We ran PET-OMat-S (machine-learned potential) on Rh2CoSe6 (C2/m) and found that its isotropic shear modulus μ (Hill approximation) is 45.43 GPa, its VRH Young's modulus is 116.4 GPa, its Poisson's ratio (Hill) is 0.281, its aggregate compressional wave velocity V_P is 4.539 km s⁻¹, its isotropic aggregate V_S is 2.506 km s⁻¹ and its Debye characteristic temperature from elastic data is 312.5 K. We ran MACE-MPA-0 (machine-learned potential) on hexagonal AuMn3Ti2 (P6_3/mmc) and found that its isotropic shear modulus μ (Hill approximation) is 48.31 GPa, its VRH Young's modulus is 130.8 GPa, its elastic stiffness c11 is 249.3 GPa, its elastic stiffness c12 is 169.2 GPa, its elastic stiffness c13 is 96.53 GPa and its elastic stiffness c33 is 172.8 GPa. When monoclinic AlSe4W (C2/m) is calculated with PET-MAD-S 1.6 (machine-learned potential), the isotropic shear modulus μ (Hill approximation) is 38.39 GPa, the VRH Young's modulus is 94.79 GPa, the Poisson's ratio (Hill) is 0.235, the aggregate compressional wave velocity V_P is 4.065 km s⁻¹, the isotropic aggregate V_S is 2.393 km s⁻¹ and the Debye characteristic temperature from elastic data is 282.9 K. When Ta5W2 (I4/mmm) is calculated with PET-OMAD-S (machine-learned potential), the isotropic shear modulus μ (Hill approximation) is 52.35 GPa, the VRH Young's modulus is 144.7 GPa, the elastic stiffness c11 is 279.4 GPa, the elastic stiffness c12 is 178.8 GPa, the elastic stiffness c13 is 162.9 GPa and the elastic stiffness c33 is 265.1 GPa. When cubic GaNiS8W4 (F-43m) is calculated with MACE-MPA-0 (machine-learned potential), the isotropic shear modulus μ (Hill approximation) is 62.81 GPa, the VRH Young's modulus is 165.7 GPa, the elastic stiffness c11 is 230.5 GPa, the elastic stiffness c12 is 113.5 GPa, the elastic stiffness c44 is 65.86 GPa and the Poisson's ratio (Hill) is 0.319. When rhombohedral Au2CuSn3 (R-3c) is calculated with SevenNet-l3i5 (machine-learned potential), the isotropic shear modulus μ (Hill approximation) is 16.46 GPa, the VRH Young's modulus is 46.01 GPa, the elastic stiffness c11 is 90.95 GPa, the elastic stiffness c12 is 66.92 GPa, the elastic stiffness c13 is 61.43 GPa and the elastic stiffness c33 is 114.5 GPa. When Fe8Co3Pt2Ni3 (Amm2) is calculated with PET-OMat-S (machine-learned potential), the isotropic shear modulus μ (Hill approximation) is 62.68 GPa, the VRH Young's modulus is 167.2 GPa, the Poisson's ratio (Hill) is 0.334, the aggregate compressional wave velocity V_P is 4.944 km s⁻¹, the isotropic aggregate V_S is 2.471 km s⁻¹ and the Debye characteristic temperature from elastic data is 360.2 K. When tetragonal As6Ba4BiCu8Sn (I-42m) is calculated with PET-OMat-S (machine-learned potential), the isotropic shear modulus μ (Hill approximation) is 30.15 GPa, the VRH Young's modulus is 78.09 GPa, the elastic stiffness c11 is 107.2 GPa, the elastic stiffness c12 is 37.78 GPa, the elastic stiffness c13 is 45.61 GPa and the elastic stiffness c33 is 98.85 GPa. We ran GFN1-xTB (tight binding) on tetragonal AlAsGa2P2 (I4/mmm) and found that its isotropic shear modulus μ (Hill approximation) is 29.27 GPa, its VRH Young's modulus is 78.38 GPa, its elastic stiffness c11 is 115.9 GPa, its elastic stiffness c12 is 73.78 GPa, its elastic stiffness c13 is 50.51 GPa and its elastic stiffness c33 is 148.9 GPa. We ran DFT (PBEsol) on tetragonal sodium oxide (Na2O) (P4_2/mnm) and found that its isotropic shear modulus μ (Hill approximation) is 19.53 GPa, its VRH Young's modulus is 50.55 GPa, its elastic stiffness c11 is 48.12 GPa, its elastic stiffness c12 is 38.62 GPa and its elastic stiffness c13 is 27.10 GPa. We ran MEAM (force field) on tetragonal Co15Fe4Mn (P4/mmm) and found that its isotropic shear modulus μ (Hill approximation) is 81.35 GPa, its VRH Young's modulus is 215.8 GPa, its elastic stiffness c11 is 273.8 GPa, its elastic stiffness c12 is 175.7 GPa, its elastic stiffness c13 is 173.4 GPa and its elastic stiffness c33 is 273.4 GPa. When orthorhombic ordered Cd0.6Hg0.4S (Imm2) is calculated with PET-OMAD-S (machine-learned potential), the isotropic shear modulus μ (Hill approximation) is 15.76 GPa, the VRH Young's modulus is 43.45 GPa, the Poisson's ratio (Hill) is 0.379, the aggregate compressional wave velocity V_P is 3.675 km s⁻¹, the isotropic aggregate V_S is 1.623 km s⁻¹ and the Debye characteristic temperature from elastic data is 186.7 K. We ran MACE-MPA-0 (machine-learned potential) on CsCd4Bi3 (P4/mmm) and found that its isotropic shear modulus μ (Hill approximation) is 2.18 GPa, its VRH Young's modulus is 6.21 GPa, its elastic stiffness c11 is 21.39 GPa, its elastic stiffness c12 is 8.80 GPa, its elastic stiffness c13 is 13.31 GPa and its elastic stiffness c33 is 15.37 GPa. When tetragonal AlCaIrTi (P4_222) is calculated with PET-OMAD-S (machine-learned potential), the isotropic shear modulus μ (Hill approximation) is 31.64 GPa, the VRH Young's modulus is 86.81 GPa, the ω_max(Γ) of the simulation cell is 364.4 cm^-1, the E − E(F-43m ordering) is 63.74 meV/atom, the Poisson's ratio (Hill) is 0.372 and the aggregate compressional wave velocity V_P is 4.508 km s⁻¹. When trigonal CuS2Zn (P3m1) is calculated with SevenNet-l3i5 (machine-learned potential), the isotropic shear modulus μ (Hill approximation) is 19.07 GPa, the VRH Young's modulus is 52.80 GPa, the elastic stiffness c11 is 101.7 GPa, the elastic stiffness c12 is 65.31 GPa, the elastic stiffness c13 is 58.85 GPa and the elastic stiffness c33 is 117.3 GPa. We ran DFT (PBEsol) on double perovskite Ba2MnMoO6 (remark: doubtful) and found that its isotropic shear modulus μ (Hill approximation) is 59.81 GPa, its VRH Young's modulus is 151.9 GPa, its elastic stiffness c11 is 148.9 GPa, its elastic stiffness c12 is 90.58 GPa, its elastic stiffness c44 is 96.40 GPa and its Poisson's ratio (Hill) is 0.270.